Simulation summary

Ba-Fe-Al compound BaFe2Al9 (P6/mmm), under biaxial strain of -1% in the (0001) plane
functional: DFT-PBE
perpendicular strain ε⊥ along the (0001) normal: 0.825 %

Co3NiSi8 (C2/m), -0.5% biaxial strain in the (001) plane
functional: DFT-PBEsol
DOS within ~0.4 eV of EF: 0.263 states/eV per atom
total energy per atom referenced to zero strain: 0.592 meV/atom
average in-plane stress (tensile positive): -1.358 GPa

copper indium aluminum oxide (Cu4In3AlO8) (P2/m), at 6 GPa
functional: DFT-r2SCAN
CBM effective mass: 0.52 m_e

SnPtS4 (P2/m)
functional: SevenNet-l3i5+D3(BJ) (machine-learned potential)
lowest optical phonon frequency at Γ (imaginary shown as negative): 81.12 1/cm